[r²SCAN+rVV10] AbC AcB-stacked antiparallel bilayer CaI2, sites lettered from the bottom, anions in capitals (remark: not checked against measurements): potential step ΔV (upper minus lower vacuum) = -8.6 mV, site-averaged interlayer electrostatic potential difference φ_upper − φ_lower = -9.5 mV, sheet density of electrons donated by the lower layer to the upper layer = 0.17 ×10¹² cm⁻²